First-principles data

r2SCAN meta-GGA gives rhombohedral Ba$_3$Ga$_2$(HPO$_3$)$_6$ in R$\bar{3}$, no. 148 an E$_{form}$ of -2.2 eV/atom. r2SCAN meta-GGA predicts that BaCa2Zn in P4mm has a total magnetic moment per atom of 0.0 μB per atom. r2SCAN meta-GGA predicts that orthorhombic MgMnP in Pnma, no. 62 has a nearest-neighbour Mn–P distance of 2.43 Å and a nearest-neighbour Mg–P distance of 2.65 Å. r2SCAN meta-GGA gives hilgardite-3A (Ca$_2$B$_5$O$_9$Cl·H$_2$O) an E$_{form}$ of -2.6 eV/atom. r2SCAN meta-GGA predicts that tetragonal TiNi$_9$As$_2$ in P4/mmm, no. 123 has a plasma frequency of 2.62 eV, a Fermi-surface rms average of v$_F$ of 2.29 ×10⁵ m/s, a ρ$_0$ × λ of 18.1 ×10⁻¹⁶ Ω m², an ω$_p$,min of 1.76 eV, a highest plasma frequency ω$_p$ in any direction of 2.96 eV and a product of resistivity and electron mean free path along the most favourable axis of 14.5 ×10⁻¹⁶ Ω m². r²SCAN+rVV10 predicts that monoclinic C$_{12}$H$_{10}$O$_2$PbS$_2$ in P2$_1$/c, no. 14 has a B/G ratio of 2.41, a longitudinal speed of sound of 3.98 km/s, a transverse acoustic velocity of 2.06 km/s, an average sound velocity of 2.30 km/s, a Θ$_D$ of 312 K and a minimum lattice thermal conductivity of 0.93 W/m·K. r²SCAN + spin-orbit coupling predicts that monoclinic Cs$_2$GeW$_3$O$_{12}$ in C2, no. 5 has a valence-band spin splitting of 0.00 meV and a SOC-induced conduction-band spin splitting of 180 meV. r²SCAN+rVV10 predicts that Y10C3Bi4 in I4/mmm has an elastic stiffness constant C$_{11}$ of 157 GPa, an elastic stiffness constant C$_{12}$ of 33.5 GPa, an elastic stiffness constant C$_{13}$ of 35.4 GPa, an elastic stiffness constant C$_{33}$ of 152 GPa, an elastic stiffness constant C$_{44}$ of 28.0 GPa and an elastic stiffness constant C$_{66}$ of 47.1 GPa. HSE06 hybrid DFT predicts that orthorhombic Ba$_2$AgHfSe$_5$ in Cmc2$_1$, no. 36 has a calculated band-gap energy of 0.0 eV. r²SCAN+rVV10 gives triclinic C$_{15}$H$_{18}$N$_2$O in P1, no. 1 a density-of-states mass of conduction electrons of 2.9 m_0, a 300 K effective density of conduction-band states N$_C$ of 1.3e+20 cm⁻³, an E$_{CB2}$ − E$_{CB1}$ of 0.26 eV, a hole eff. mass of 5.6 m_0, a m*$_{DOS}$,h of 7.2 m_0 and an effective valence band density of states (300 K) of 4.8e+20 cm⁻³. r²SCAN+U predicts that triclinic Ni$_6$O$_7$ in P$\bar{1}$, no. 2 has an elastic stiffness constant C$_{24}$ of 9.4 GPa, an elastic stiffness constant C$_{25}$ of -15.1 GPa, an elastic stiffness constant C$_{26}$ of -1.9 GPa, an elastic stiffness constant C$_{34}$ of -4.8 GPa, an elastic stiffness constant C$_{35}$ of 5.3 GPa and an elastic stiffness constant C$_{36}$ of 0.1 GPa. r2SCAN meta-GGA gives tetragonal La$_2$HfPt$_3$Ge$_4$ in P$\bar{4}$m2, no. 115 an absorption cross section per unit volume of a small sphere in water from 400 to 700 nm of 15 μm²/μm³ and an absorption cross section per unit volume of a small sphere in water from 700 to 1350 nm of 5.9 μm²/μm³.